We ran PBEsol on Fe1 I1 S2 [C2/m] ((001) plane strained biaxially by +3%) and found that its total magnetic moment per atom is 0.0 μB per atom. We ran BEEF-vdW on Co7 Fe2 Ni3 [Cm] and found that its total magnetic moment per atom is 1.5 μB per atom. We ran PBEsol on Mn1 Nb1 Ta1 [Imma] and found that its total magnetic moment per atom is 0.2 μB per atom. We ran PBEsol on Zr4TiCrN6 [C2/m] and found that its total magnetic moment per atom is 0.1 μB per atom. When Ni1 O3 Sc1 [R-3c] is calculated with PBEsol, the total magnetic moment per atom is 0.1 μB per atom. We ran r²SCAN on TiMoTaO6 [P-31c] (+3% uniaxial strain along [11-20], other dimensions held) and found that its total magnetic moment per atom is 0.3 μB per atom. We ran HSE06 on Al1 O3 Ti1 [R-3] ((0001) plane strained biaxially by +1.5%) and found that its total magnetic moment per atom is 0.2 μB per atom. We ran LDA (VWN)+U on Zr2TiVS8 [P-3m1] and found that its total magnetic moment per atom is 0.1 μB per atom.